Calculated properties

At the PBEsol on HSE06 geometries level, cobalt replacing silicon in Si2N2O (space group No. 36) (charge 0, spin 5/2, about C1 symmetry, nucleus: O with 1 Si at 1.60 Å and 1 Co at 1.78 Å, 1.78 Å from the atom with the most spin) shows an isotropic ¹⁷O hyperfine coupling a of -16.9 MHz, an axial ¹⁷O hyperfine coupling b (A∥ = a + 2b) of -2.12 MHz, a quadrupole coupling eQVzz/h of ¹⁷O of -3.15 MHz and a net spin on the atom (in its Voronoi cell) of 0.311 electrons.
At the r2SCAN meta-GGA level, the Ru-Ti pair (Ru on Cu's site and Ti on Cu's site) in Cu (space group Fm-3m) (108-site supercell, 4.40 Å apart, on lattice sites 4.37 Å apart, sharing 2 host neighbours) (remark: this method missed its lab check on indium's pairs in Cu and Ag; the interaction reaches far, so further shells and periodic images may matter) shows a binding energy (positive if they attract) of 0.091 eV.
According to rev-vdW-DF2 with HSE06 band edges, gadolinium replacing arsenic in monoclinic As2Se3 (Wyckoff site 4e with 3 Se neighbors at an average distance of 2.42 Å, chemical potentials set to those of the pure elements) (remark: not converged with the cell's size; the guest's 4f shell is frozen; not checked against measurements) has a formation energy with Fermi level in mid gap of -3.54 eV and a most stable charge with Fermi level in mid gap of 0.00 e.
According to DFT-LDA, Hf0.5Zr0.5O2 (polar orthorhombic, No. 29) doped with Si and Ce on 6.25% and 6.25% of the cation sites respectively (cell and ions relaxed to zero stress, single Hf14Zr14Si2Ce2O64 SQS cell, single-domain state, 1 along the long axis, 3 along P measured from the fluorite phase) (remark: not checked against measurements) has a piezoelectric constant d33 of -5.2 pm/V, a piezoelectric constant d31 of 0.9 pm/V, a piezoelectric constant d32 of -4.1 pm/V, a piezoelectric constant d15 of -0.7 pm/V, a piezoelectric constant d24 of 13.2 pm/V and a piezoelectric constant d33,f of a clamped film (along c) of -6.33 pm/V.
At the r2SCAN+rVV10 level, ZrO2 (polar orthorhombic, No. 29) doped with Si and Ti on 3.12% and 3.12% of the cation sites respectively (stress-free, single Zr30SiTiO64 special quasirandom structure, collective polarization reversal through the nonpolar tetragonal intermediate) (remark: not checked against measurements; the polar phase is strongly distorted) shows a switching barrier of 20.2 meV per formula unit, an energy of the reversed state relative to the start, with the dopants left in place of 10.0 meV per formula unit and a spontaneous polarization (half the charge switched along c) of 40.1 μC/cm².
At the r2SCAN meta-GGA level, an O atom (bonded to 4 Zn; 2.39 Å from the defect) at an O vacancy with one H 3.3 Å away (charge -1; as H on metal; the missing O was bonded to 2 In and 2 Zn; the metals nearest to the vacant site are In at 1.6 Å, Zn at 1.8 Å, Zn at 2.0 Å, Zn at 2.3 Å and Zn at 3.6 Å) in amorphous oxide with a metal composition of In:Ga:Zn = 5:1:6 (remark: not checked against measurements; a learned potential made the glass; it may ionize in a larger cell; metals trap two of the electrons, and in HSE06 such forms are almost never as stable as charge +1; without the cell's charged background, about 0.2 eV higher per unit of positive charge; with the core hole its sign may differ) shows an initial-state O 1s binding-energy shift (relative to its element's mean in the defect-free film) of -0.41 eV and an initial-state O 1s binding-energy shift (relative to the same atom without the defect) of -0.03 eV.
According to r2SCAN meta-GGA, B on Mg's site next to a vacancy of O in MgO (space group Fm-3m) (charge +2, Cs symmetry, local vibrational mode: the highest of 4) (remark: its lab check passed, but had no case like this) has a harmonic wavenumber of 1155 cm-1, a harmonic wavenumber (¹⁰B in place of ¹¹B at the defect's B) of 1197 cm-1 and a harmonic wavenumber (¹⁸O in place of ¹⁶O at an O 1.40 Å from the defect's B) of 1146 cm-1.
At the PBEsol on r2SCAN geometries level, Pt interstitial in hydrogenated amorphous silicon carbonitride (a-SiCN:H, 39 at.% H) (total charge +3, EF halfway between the band edges, sample mean over cells with the metal at each cell's lowest-energy site) (remark: not checked against measurements; the glass is a bond-switching model; charge or spin leaves the guest in some cells; the glass settled further in some cells) shows a solution energy (against bulk Pt) of 6.40 eV and a solution energy (against a free Pt atom) of -0.01 eV.
At the PBEsol ΔSCF on r2SCAN+rVV10 geometries level, a C atom (in C2H6Al; bonded to 3 H and Al, and to Ir of the surface) of the adsorbed product of the step AlHMe2 → AlMe2* + H* on pristine iridium (111) substrate (adsorbate coverage of 0.98 per nm²) (remark: its lab check passed, but had no case like this; the product may have lower forms) shows a core-level C 1s binding energy (from the Fermi level, calibrated to one measured line) of 283.69 eV.
According to HSE06 hybrid DFT, silver replacing silicon in β-Si3N4 (charge 0, spin 3/2, about Cs symmetry, nucleus: N with 2 Si at 1.73 Å and 1 Ag at 1.97 Å, with the most spin) has a net p spin on the atom (in its PAW sphere) of 0.532 electrons.
According to transition-state theory on HSE06-D3(BJ)//r2SCAN+rVV10, the etch step (*O)2SiF2 + HF(g) + iPrOH(g) → (*O)SiF3 + *OH + CH3(CH(CH3)(OH))(g) (HF breaking the Si-O back bond, with iPrOH as the proton's relay; once the site has reacted with 1 HF) on amorphous SiO2 with 4.1 OH per nm² (at the Si that starts bonded to F at 1.57, F at 1.58, O at 1.60 and O at 1.61 Å, whose 1.61 Å bond breaks, 1.45 nm² cell) (remark: r2SCAN+rVV10 missed its lab check on barriers; one patch of a glass that a learned potential made; one site of one small amorphous model; the products lie above the transition state; the surface is metastable, as it has a lower form) has a log10 of the rate constant of crossing the barrier in s⁻¹ (from the adsorbed state, 25 °C) of 1.9, a log10 of the rate constant of crossing the barrier in s⁻¹ (from the adsorbed state, 250 °C) of 6.6 and a log10 of the rate constant of crossing the barrier in s⁻¹ (from the adsorbed state, 600 °C) of 9.1.
At the RPBE//rev-vdW-DF2 level, the reaction O2* → 2 O* on Rh(111) precovered with 9.9 CO per nm² (1.01 nm² cell) (remark: the reactant is unbound in this method, so this means little) shows an activation barrier from the adsorbed reactant of 0.22 eV.
At the PBEsol on r2SCAN geometries level, an extra Ag atom in amorphous La2Si2O7 (charge 0, mean over cells' lowest sites) (remark: not checked against measurements; a learned potential made the glass; the glass settled further in some cells) shows a solution energy (against bulk Ag) of 2.60 eV and a solution energy (against a free Ag atom) of -0.49 eV.
According to r2SCAN meta-GGA, the gold interstitial in tetragonal PbTiO3 (space group No. 99) has a distance from the Au atom to its nearest neighbour, O (charge +3) of 1.98 Å and a distance from the Au atom to its nearest neighbour, O (charge +1) of 2.06 Å.
At the RPBE//rev-vdW-DF2 level, CH3CC* → CH2CC* + H* on D0₂₃-ZrAl3(110), Al-terminated (remark: not checked against measurements) shows a reaction energy (each species adsorbed separately) of 0.12 eV.
According to r2SCAN on HSE06 geometries, antimony replacing lanthanum in A-La2O3 (charge -1, spin 1/2, about Cs symmetry, nucleus: O with 5 La at 2.43 to 2.82 Å, 2.8 Å from the atom with the most spin) (remark: this charge is never the stable one) has a net spin on the atom (in its Voronoi cell) of 0.063 electrons.
According to r2SCAN on HSE06 geometries, a pair made of the fluorine interstitial and calcium replacing gallium in GaN (charge -1, spin 1/2, about C1 symmetry, nucleus: Ca with 1 F at 2.19 Å and 4 N at 2.22 to 2.40 Å, part of the defect, 2.4 Å from the atom with the most spin) (remark: the sign means little, as η is near 1) has a quadrupole coupling eQVzz/h of ⁴³Ca of 3.74 MHz.
According to r2SCAN+rVV10//rev-vdW-DF2, the decomposition of surface-bound HCHO to surface-bound CH2 and O on Ru(0001) with 9.8 coadsorbed CO per nm² (supercell area of 1.02 nm²) (remark: not checked against measurements) has a reaction energy (each species adsorbed separately) of -0.83 eV.
According to r2SCAN meta-GGA, interstitial O near the a-HfO2/a-InGaZnO4 interface (0.7 Å into the amorphous InGaZnO4 from interface 1, bonded to 1 In + 1 O at charge +1, bonded to 1 Ga + 1 In + 1 Zn at charge -2, Fermi level at the VBM of amorphous InGaZnO4, against O2 molecules) (remark: one site in one model; the defect moves or rebonds away from this site; its depth differs with its charge; not checked against measurements) has a formation energy (charge -1) of 2.42 eV.
According to LAK on r2SCAN geometries, an O atom (bonded to 2 In, 1 Ga and 1 Zn; 3.67 Å from the defect) at interstitial H (charge +1; as a hydroxyl; nearest metals Ga at 2.4 Å, Ga at 2.6 Å, In at 2.7 Å, Ga at 2.8 Å and Ga at 3.0 Å) in amorphous oxide with a metal composition of In:Ga:Zn = 2:3:1 (remark: such values missed their lab check; a learned potential made the glass) has a quadrupole coupling C_Q of ¹⁷O of -1.82 MHz.
According to HISS, a regular O atom (as a self-trapping site) near the interface of amorphous HfO2 on amorphous InGaZn4O7 (3.6 Å into the amorphous HfO2 from interface 2, at a site bonded to 3 Hf, Fermi level at the VBM of amorphous InGaZn4O7) (remark: one site in one model; not checked against measurements) has a formation energy from the neutral site as built (charge +1) of -1.51 eV and a formation energy from the neutral site as built (charge 0) of 0.01 eV.
At the r2SCAN on r2SCAN+rVV10 geometries level, the reaction Ti-O + HCl → Ti-Cl + H-O of one molecule with one Ti-O bond in amorphous TiO2 (lowest found in a search over such bonds) (remark: the same calculation in r2SCAN+rVV10 missed its lab check on reaction energies; a learned potential made the glass; the search is unsure in glasses with a metal; the attacked bond doesn't fully break) shows a reaction energy (from the free gas and the empty glass, negative if favourable) of -0.19 eV.
At the r2SCAN meta-GGA level, an O atom (of a hydroxyl; neighbours Ga at 1.93 Å (which has 6 O), In at 2.08 Å (5 O); H at 1.011 Å; 1.01 Å from the defect) at an O vacancy holding two H (charge +2; as one H on metal and a hydroxyl; the missing O was bonded to 2 In and 2 Ga; nearest metals Ga at 1.8 Å, Ga at 1.9 Å, In at 2.7 Å, In at 3.2 Å and Ga at 3.5 Å) in amorphous InGaO_x (In/Ga = 2/1) (remark: not checked against measurements; a learned potential made the glass; includes a lasting rearrangement of the glass; without the cell's charged background, about 0.2 eV higher per unit of positive charge; with the core hole its sign may differ) shows an initial-state O 1s binding-energy shift (relative to its element's mean in the defect-free film) of 0.59 eV and an initial-state O 1s binding-energy shift (relative to the same atom without the defect) of 0.85 eV.
According to r2SCAN on PBEsol geometries, amorphous Ru35Mo65 (a-Ru35Mo65) (quenched from the melt) (remark: not fully relaxed; a learned potential made the glass) has a density of states at the Fermi level of 0.86 states/(eV atom).